formula & case & functional & Si-Si distance at the transition state (a bond that the reaction forms, shorter of two) [Å] & Si-Si distance at the transition state (a bond that the reaction forms, longer of two) [Å] & lower bound on the imaginary vibrational wavenumber of the transition state [cm^-1] \\
\hline
bare Si(001)-2×1 surface & reaction SiH2(g) → SiH2* (addition to dangling bonds; the Si atom bridges the two sites) at neighbouring atoms of two dimers in one row (bare Si and bare Si), 2.36 nm² supercell & r2SCAN+rVV10 & 2.35 & 2.89 & 201 \\